First-principles data

Ni2CsS3 (space group P-3m1, #164) by DFT (r2SCAN) -> electronic band gap at the r2SCAN level without SOC 0.78 eV
C16H14Cl2N2O2 (space group P-1, #2) by DFT (r2SCAN) -> electronic band gap at the r2SCAN level without SOC 2.01 eV
GaAuCd2Te4 (space group I-42m, #121) by DFT (r2SCAN) -> electronic band gap at the r2SCAN level without SOC 0.45 eV
C6H16F4N2Si (space group P2_1, #4) by DFT (r2SCAN) -> electronic band gap at the r2SCAN level without SOC 7.23 eV
Ta2CdSr3O9 (space group C2, #5) by DFT (r2SCAN) -> electronic band gap at the r2SCAN level without SOC 4.21 eV
RbBe4B3O9 (space group Pnma, #62) by DFT (r2SCAN) -> electronic band gap at the r2SCAN level without SOC 5.84 eV
NaLiCeF6 (space group P-31c) by DFT (r2SCAN) -> electronic band gap at the r2SCAN level without SOC 3.37 eV
CsRbAgBi (space group Ama2) by DFT (r2SCAN) -> electronic band gap at the r2SCAN level without SOC 1.22 eV
GaPSe2S2 (space group C2, #5) by DFT (r2SCAN) -> electronic band gap at the r2SCAN level without SOC 2.02 eV
Ga2MgBa2As4 (space group C2/m, #12) by DFT (r2SCAN) -> electronic band gap at the r2SCAN level without SOC 0.18 eV
Ca2IClF2 (space group P4mm, #99) by DFT (r2SCAN) -> electronic band gap at the r2SCAN level without SOC 4.55 eV
ZrY3K3S8 (space group R-3m, #166) by DFT (r2SCAN) -> electronic band gap at the r2SCAN level without SOC 2.22 eV